Computed values

DFT (r2SCAN) predicts that BaAl$_{2}$H$_{8}$ in No. 128 has a net magnetic moment of 0.00 μB/atom.
DFT (r2SCAN) gives CaPbTi2O6 in Amm2 a net magnetic moment of 0.00 μB/atom.
DFT (r2SCAN) gives TiV$_{7}$ in No. 166 a net magnetic moment of 0.00 μB/atom.
DFT (r2SCAN) gives BeZnGe$_{2}$As$_{4}$ in No. 82 a net magnetic moment of 0.00 μB/atom.